First-principles data

Formula	Symmetry	Functional	net spin moment [μ_B/atom]
PdPt$_{2}$P$_{6}$	Pbca	r2SCAN+rVV10	0.0